[r2SCAN+U] AlMnF₅ [#63]: rigidity modulus = 41.4 GPa, modulus of elasticity = 109 GPa, Poisson's ratio = 0.31, ρ_calc = 3.47 g cm⁻³, bulk modulus = 93.4 GPa, universal anisotropy index A^U = 1.2 [expt.: AlMnF5 (Ama2): density = 3.52 g/cm³ (pycnometry)]
[r2SCAN meta-GGA] Ni6Si5 [P21/m]: rigidity modulus = 75.3 GPa, modulus of elasticity = 198 GPa, Poisson's ratio = 0.31, ρ_calc = 6.22 g cm⁻³, bulk modulus = 171 GPa, universal anisotropy index A^U = 3.1
[r2SCAN+U] Ni₅Ba₆O₁₅ [#155]: rigidity modulus = 51.2 GPa, modulus of elasticity = 133 GPa, Poisson's ratio = 0.30, ρ_calc = 6.21 g cm⁻³, bulk modulus = 108 GPa, universal anisotropy index A^U = 0.49
[r2SCAN meta-GGA] CuCo [#156]: rigidity modulus = 75.6 GPa, modulus of elasticity = 200 GPa, Poisson's ratio = 0.32, ρ_calc = 9.15 g cm⁻³, bulk modulus = 185 GPa, universal anisotropy index A^U = 0.92
[r2SCAN+rVV10] C₈H₁₂N₂O₄S₂Zn [#4]: rigidity modulus = 9.1 GPa, modulus of elasticity = 23.5 GPa, Poisson's ratio = 0.30, ρ_calc = 2.00 g cm⁻³, bulk modulus = 18.4 GPa, universal anisotropy index A^U = 1.1
[r2SCAN meta-GGA] Co₃Si [#63]: rigidity modulus = 110 GPa, modulus of elasticity = 284 GPa, Poisson's ratio = 0.29, ρ_calc = 8.11 g cm⁻³, bulk modulus = 225 GPa, universal anisotropy index A^U = 0.94
[r2SCAN meta-GGA] AgNa₂As [#63]: rigidity modulus = 18.6 GPa, modulus of elasticity = 46.9 GPa, Poisson's ratio = 0.26, ρ_calc = 4.18 g cm⁻³, bulk modulus = 31.8 GPa, universal anisotropy index A^U = 1.3
[r2SCAN meta-GGA] Ni₂TbSi₂ [#139]: rigidity modulus = 78.4 GPa, modulus of elasticity = 200 GPa, Poisson's ratio = 0.27, ρ_calc = 7.45 g cm⁻³, bulk modulus = 147 GPa, universal anisotropy index A^U = 0.19
[r2SCAN meta-GGA] Ca2V2O7(O2) [C2/c]: rigidity modulus = 16.6 GPa, modulus of elasticity = 44.3 GPa, Poisson's ratio = 0.33, ρ_calc = 2.77 g cm⁻³, bulk modulus = 41.5 GPa, universal anisotropy index A^U = 1.3
[r2SCAN meta-GGA] Zn₃Ce [#62]: rigidity modulus = 30.0 GPa, modulus of elasticity = 77.5 GPa, Poisson's ratio = 0.29, ρ_calc = 7.24 g cm⁻³, bulk modulus = 61.1 GPa, universal anisotropy index A^U = 0.57
[r2SCAN+rVV10] hexabromodisilane (SiBr₃) [#12]: rigidity modulus = 5.5 GPa, modulus of elasticity = 13.7 GPa, Poisson's ratio = 0.24, ρ_calc = 3.36 g cm⁻³, bulk modulus = 8.8 GPa, universal anisotropy index A^U = 1.1
[r2SCAN+U] Bi2NiTiO6 [P21/c]: rigidity modulus = 71.4 GPa, modulus of elasticity = 188 GPa, Poisson's ratio = 0.32, ρ_calc = 8.59 g cm⁻³, bulk modulus = 173 GPa, universal anisotropy index A^U = 0.14
[r2SCAN meta-GGA] ReSi₂O₁₅P₃ [#2]: rigidity modulus = 39.6 GPa, modulus of elasticity = 88.9 GPa, Poisson's ratio = 0.12, ρ_calc = 3.40 g cm⁻³, bulk modulus = 34.8 GPa, universal anisotropy index A^U = 1.8
[r2SCAN meta-GGA] Cu₃Y₂La [#123]: rigidity modulus = 29.8 GPa, modulus of elasticity = 78.1 GPa, Poisson's ratio = 0.31, ρ_calc = 6.43 g cm⁻³, bulk modulus = 68.0 GPa, universal anisotropy index A^U = 0.03
[r2SCAN meta-GGA] silver chromium disulfide (AgCrS₂) [#160]: rigidity modulus = 32.2 GPa, modulus of elasticity = 85.8 GPa, Poisson's ratio = 0.33, ρ_calc = 5.07 g cm⁻³, bulk modulus = 82.9 GPa, universal anisotropy index A^U = 0.79
[r2SCAN meta-GGA] CaNi2B2 [C2/c]: rigidity modulus = 70.3 GPa, modulus of elasticity = 181 GPa, Poisson's ratio = 0.29, ρ_calc = 4.91 g cm⁻³, bulk modulus = 139 GPa, universal anisotropy index A^U = 0.86